First-principles data

La2In2TeSe3 [No. 6] was studied in PBEsol, where its lowest Γ-point phonon frequency excluding acoustic modes (imaginary reported as negative) equals 34.61 1/cm. Cs2NaCdF6 [No. 225] was studied in r2SCAN, where its lowest Γ-point phonon frequency excluding acoustic modes (imaginary reported as negative) equals 73.12 1/cm. ordered AlP0.75Sb0.25 [No. 38] was studied in r2SCAN, where its lowest Γ-point phonon frequency excluding acoustic modes (imaginary reported as negative) equals 69.41 1/cm. NbSn3S8 [No. 164] (at a pressure of 0.5 GPa) was studied in rVV10, where its lowest Γ-point phonon frequency excluding acoustic modes (imaginary reported as negative) equals -85.97 1/cm. Within PBEsol, Ba2AuCuP2 [P-6m2] is found to have a lowest Γ-point phonon frequency excluding acoustic modes (imaginary reported as negative) of 67.68 1/cm, a ρ_ph(300 K) in the ab plane of 41.13 μΩ cm, a c-axis resistivity due to electron-phonon scattering at 300 K of 112.9 μΩ cm, an electron-phonon mass enhancement parameter λ of 0.220 and an electronic mean free path ℓ at 300 K of 10.70 nm. GaAl5SbAs5 [P3m1] was studied in PBEsol, where its lowest Γ-point phonon frequency excluding acoustic modes (imaginary reported as negative) equals 36.93 1/cm. Within HSE06, In4GaNAs4 [No. 82] is found to have a lowest Γ-point phonon frequency excluding acoustic modes (imaginary reported as negative) of 64.69 1/cm. CaLa2InN [P4/mmm] was studied in PET-OMat-S (machine-learned potential), where its lowest Γ-point phonon frequency excluding acoustic modes (imaginary reported as negative) equals 53.49 1/cm. Within r2SCAN, Mg3MoP4 [No. 31] (ε_[100] = -0.5%, uniaxial) is found to have a lowest Γ-point phonon frequency excluding acoustic modes (imaginary reported as negative) of 61.99 1/cm. cubic zinc dioxide (under biaxial strain of +0.5% in the (110) plane) was studied in r2SCAN, where its lowest Γ-point phonon frequency excluding acoustic modes (imaginary reported as negative) equals 130.9 1/cm, its average ε_∞ equals 3.794 and its direction-averaged n(0) equals 1.948. CaGeF6 [No. 166] was studied in PBEsol, where its lowest Γ-point phonon frequency excluding acoustic modes (imaginary reported as negative) equals -61.59 1/cm, its average ε_∞ equals 2.382, its direction-averaged n(0) equals 1.543 and its birefringence (n_e − n_o) equals 0.040. ScInAl2N4 [C2/m] was studied in PBEsol, where its lowest Γ-point phonon frequency excluding acoustic modes (imaginary reported as negative) equals 163.8 1/cm, its average ε_∞ equals 7.518, its Tr(κ_L)/3 at 300 K equals 12.27 W/mK, its average lattice thermal conductivity of the isotopically pure crystal at 300 K equals 12.28 W/mK and its direction-averaged n(0) equals 2.742. Within r2SCAN, InS (indium(II) sulfide) [No. 58] (under biaxial strain of +0.5% in the (100) plane) is found to have a lowest Γ-point phonon frequency excluding acoustic modes (imaginary reported as negative) of 42.08 1/cm, an average ε_∞ of 7.918 and a direction-averaged n(0) of 2.814. Within PET-OMat-S (machine-learned potential), ordered MgS0.25Te0.75 [No. 38] is found to have a lowest Γ-point phonon frequency excluding acoustic modes (imaginary reported as negative) of 33.75 1/cm. Hf2ZnN [No. 63] was studied in r2SCAN, where its lowest Γ-point phonon frequency excluding acoustic modes (imaginary reported as negative) equals 79.13 1/cm. Cd4ZnSe2Te3 [R3m] (on the lattice of Hg4ZnSe2Te3) was studied in PBEsol, where its lowest Γ-point phonon frequency excluding acoustic modes (imaginary reported as negative) equals 22.18 1/cm. Within PET-OMat-S (machine-learned potential), KNa2Au3SbP [No. 160] (under biaxial strain of +0.8% in the (0001) plane) is found to have a lowest Γ-point phonon frequency excluding acoustic modes (imaginary reported as negative) of 33.66 1/cm. CaZnGa2Si [No. 44] was studied in PET-OMat-S (machine-learned potential), where its lowest Γ-point phonon frequency excluding acoustic modes (imaginary reported as negative) equals 12.29 1/cm. Cs2Na2HgAs2 [No. 166] was studied in HSE06, where its lowest Γ-point phonon frequency excluding acoustic modes (imaginary reported as negative) equals 26.94 1/cm. Within PET-OMat-S (machine-learned potential), Pt3Sn2S2 [No. 166] is found to have a lowest Γ-point phonon frequency excluding acoustic modes (imaginary reported as negative) of -37.47 1/cm. Within r2SCAN+D3(BJ)-ATM, CsSbCl6 (caesium hexachloroantimonate) [No. 148] is found to have a lowest Γ-point phonon frequency excluding acoustic modes (imaginary reported as negative) of 46.74 1/cm, an average ε_∞ of 2.989, a direction-averaged n(0) of 1.729 and a birefringence (n_e − n_o) of 0.023. Experiment gives SiO2 (amorphous) a refractive index of 1.46 (infrared). Experiment gives SiO2 (phase not stated) an electronic permittivity of 2.3 (square of refractive index). Experiment gives SiO2 (quartz, P3121) a size of the birefringence of 0.009 (approximate value). SiO2 (silicon(IV) oxide) [No. 122] was studied in PBEsol, where its lowest Γ-point phonon frequency excluding acoustic modes (imaginary reported as negative) equals 130.7 1/cm, its average ε_∞ equals 2.238, its direction-averaged n(0) equals 1.496 and its birefringence (n_e − n_o) equals 0.004. RbLiZnSe2 [No. 119] was studied in SevenNet-0 (machine-learned potential), where its lowest Γ-point phonon frequency excluding acoustic modes (imaginary reported as negative) equals 40.46 1/cm. ordered Sn0.4Si0.1Ge0.5 [No. 160] was studied in GFN1-xTB (tight binding), where its lowest Γ-point phonon frequency excluding acoustic modes (imaginary reported as negative) equals 22.28 1/cm.